According to optB88-vdW//rev-vdW-DF2, the H-elimination step cyclo[CCHCHCHCHCH]* → cyclo[CCCHCHCHCH]* + H* on an Ru(10-15) slab (remark: not checked against measurements) has a reaction energy E<sub>rxn</sub>, non-interacting separate adsorbates of 0.07 eV.
At the rev-vdW-DF2 level, the bond scission of adsorbed CH<sub>3</sub>CH<sub>2</sub>C(O)CHCHCCH that gives CH<sub>3</sub>CHC(O)CHCHCCH* and H* on molybdenum (110) (remark: not checked against measurements) shows a reaction energy E<sub>rxn</sub>, non-interacting separate adsorbates of -0.37 eV.